DFT results

We ran Boltzmann equation in r2SCAN, with Sn's mass set to 300 on Ca2 O10 Si2 Sn1 Ti1 [No. 2] (temperature: 300, mass of: Sn, mass: 300.0) and found that its κ_l,avg (300 K, BTE, r2SCAN, mass of one element modified) is 2.62 W/(m K), its lattice thermal conductivity along the most conductive direction at 300 K (BTE, r2SCAN, atomic mass of one element changed) is 2.87 W/(m K), its lattice thermal conductivity along the least conductive direction at 300 K (BTE, r2SCAN, one element's atomic mass modified) is 2.22 W/(m K), its r2SCAN-BTE phonon thermal conductivity anisotropy factor (highest/lowest direction) at 300 K after changing the atomic mass of one element is 1.29, its orientationally averaged lattice thermal conductivity κ_l at 300 K with monoisotopic elements and mass substitution on one species (Peierls–Boltzmann equation, r2SCAN) is 2.64 W/(m K) and its average frequency-normalised phonon broadening at 300 K from Boltzmann transport in r2SCAN with a modified mass for one element is 4.20 %.
When O1 S1 Th1 [No. 129] is calculated with r2SCAN, the modulus of rigidity (G) is 68 GPa and the modulus of elasticity is 177 GPa.